Compound, Case, Theory, Remark, Fermi contact term for ⁶⁹Ga [MHz], ⁶⁹Ga anisotropic hyperfine parameter b (A∥ = a + 2b) [MHz]
hexagonal GaN, "complex of F at an interstitial site and B substituting for Ga (F_i–B_Ga), charge 0, spin 1/2, about Cs symmetry, nucleus: Ga with 4 N at 1.90 to 1.94 Å, 1.9 Å from the atom with the most spin, mean of 2 alike", PBEsol on HSE06 geometries, the isotropic part lacks core polarization, -46.6, 0.78